Simulation summary

compound & symmetry & system & theory & result \\
\hline
Hf2Mn3Fe & R-3m & -1% [0001] uniaxial strain & HSE06 & density of states N(E) averaged over approximately EF ± 0.2 eV 0.291 states/eV per atom; spin polarization around the Fermi energy 53.88 %; maximum spin magnetic moment on a single atom 3.802 Bohr magnetons \\
Mg2Lu3In & P-3m1 & - & MS-PBEl & density of states N(E) averaged over approximately EF ± 0.4 eV 0.726 states/eV per atom \\